First-principles data

Formula; Space group; Case; Theory; Remark; Result
β-silicon nitride; -; P substitutional on N (P(N)), site N 6h, charge 0, relaxed off-site P, N_def = 1e20 cm^-3; HSE06 (partly with r2SCAN force constants) + T-matrix and Boltzmann transport; "the same calculation in r2SCAN missed its lab check; may not be converged in the phonon mesh; this method makes the pure crystal's conductivity far too high"; "lattice thermal conductivity perpendicular to the c axis at 300 K 81.5 W/m·K; c-axis lattice thermal conductivity κL at 300 K 148 W/m·K"
bixbyite indium oxide; Ia-3; Fe substitutional on In (Fe(In)), In site with S6 symmetry, neutral charge state, 5 unpaired electrons, defect concentration 1×10²⁰ cm⁻³; r2SCAN + T-matrix and Boltzmann transport; "this method missed its lab check; leaves out scattering by the defect's spin or reorientation"; "κph at 300 K for a 20 nm phonon-boundary scattering length 3.72 W/m·K; κph at 300 K for a 100 nm phonon-boundary scattering length 6.22 W/m·K; κph at 300 K for a 1000 nm phonon-boundary scattering length 10.5 W/m·K"
4H-SiC; P63mc; Hf on Si's site, 4H polytype, quasi-cubic (k) Si site, neutral, 1e20 defects/cm³, averaged over directions; HSE06 (partly with r2SCAN force constants) + T-matrix and Boltzmann transport; "the same calculation in r2SCAN missed its lab check; from a small supercell, whose images affect the defect strongly"; "κph at 300 K for a 20 nm phonon-boundary scattering length 26.4 W/m·K; κph at 300 K for a 100 nm phonon-boundary scattering length 55.8 W/m·K; κph at 300 K for a 1000 nm phonon-boundary scattering length 84.1 W/m·K"
wurtzite aluminum nitride; P6_3mc; Pt substitutional on Al (Pt(Al)), off-centre Pt configuration, q = -3, n_def = 1 × 10^20 cm^-3, phonon–electron scattering omitted; r2SCAN + T-matrix and Boltzmann transport; "this method missed its lab check on dopants that give free carriers; the defect's scattering is probably a little low"; "lattice thermal conductivity perpendicular to the c axis at 300 K 73.8 W/m·K; c-axis lattice thermal conductivity κL at 300 K 82.9 W/m·K"